Simulation summary

Within r2SCAN, an O atom (bonded to 1 In, 1 Ga and 2 Zn; 3.08 Å from the defect) at interstitial H (charge -1; as H on metal; nearest metals Zn at 1.7 Å, Zn at 1.8 Å, Ga at 3.0 Å, Ga at 3.0 Å and Zn at 3.2 Å) in amorphous InGaZnO4 (remark: not checked against measurements; a learned potential made the glass; usually not the lowest form at this charge; without the cell's charged background, about 0.2 eV higher per unit of positive charge; with the core hole its sign may differ) is found to have an initial-state O 1s core-level binding energy shift relative to the O average in the defect-free film of 0.57 eV and a defect-induced initial-state shift in the O 1s binding energy of the same atom of -0.01 eV.